DFT results

| Compound | Case | Theory | Remark | Metastable E(-/2-) - E_VBM [eV] | Metastable E_CBM - E(-/2-) [eV] |
|---|---|---|---|---|---|
| monoclinic hafnium(IV) oxide | Mg-Lu pair (Mg_Hf–Lu_Hf) | HSE06 | the host may rearrange around Lu_Hf–Mg_Hf(-1) | 1.85 | 3.84 |